Computed values

## amorphous HfO2 with 6.7 OH per nm², reaction O-H* + Ru(tmm)(CO)3 → O-Ru(CO)3(tmm·H)* (Ru(tmm)(CO)3 = tricarbonyl(trimethylenemethane)ruthenium) at a full inhibitor layer of acetylacetone (enol) (bound by Hacac + OH* → C5H7O2* + H2O; 3.3 per nm²), less one molecule per cell,, 1.19 nm² cell
HSE06-D3(BJ)//r2SCAN+rVV10 results
remark: not checked against measurements; a higher saddle may lie on the way; an unconfirmed saddle; one patch of a glass that a learned potential made
energy of the transition state with respect to the separated reactants: 1.47 eV
Ea from the adsorbed state: 2.03 eV
TS energy on the inhibited surface relative to that on the uninhibited surface, each at its best site: 1.07 eV

## Σ43 (335)[1-10] symmetric tilt grain boundary in fcc Ag
LAK + Landauer transport results
remark: the same calculation in r2SCAN missed its lab check; a lower structure may exist; may depend on the cell's size
ASR (area-specific resistance): 0.118 fΩ m²
electron reflection coefficient R (mean): 9.26 %
Landauer G/A: 0.7872 ×10¹⁵ S/m²

## Ba–Ba pair (neutral atoms, isolated), lowest electronic state found, head-on collision, by centre-of-mass energy
scalar-relativistic CCSD(T) results
remark: not checked against measurements
distance of closest approach at 3 eV: 2.526 Å
distance of closest approach at 10 eV: 2.124 Å
distance of closest approach at 30 eV: 1.776 Å
distance of closest approach at 100 eV: 1.398 Å
distance of closest approach at 300 eV: 1.053 Å

## Y-substituted wurtzite GaN (16.7% cation-site substitution), (0001) film at +1% biaxial strain, one quasi-random Ga40Y8N48 cell, uniform polarization reversal through the layered hexagonal structure
HSE06 on r2SCAN+rVV10 geometries results
calculated Eg (at the transition state): 2.72 eV